Calculated properties

α-cristobalite SiO2(101) surface with 4.9 single silanols/nm², etch step (*O)3HfF + HCl(g) → (*O)2HfClF···*OH (HCl adding across the Hf-O back bond; Hf in place of the reacting Si atom), cell area 1.63 nm² by transition-state theory on HSE06-D3(BJ)//r²SCAN+rVV10 with a ωB97M-V cluster correction (remark: r2SCAN+rVV10 missed its lab check on barriers) → log10 of the elementary-step rate per free surface site in s⁻¹ from the gas at p = 1 Torr and T = 25 °C 4.4, log10 of the elementary-step rate per free surface site in s⁻¹ from the gas at p = 1 Torr and T = 250 °C 3.5, log10 of the elementary-step rate per free surface site in s⁻¹ from the gas at p = 1 Torr and T = 600 °C 3.1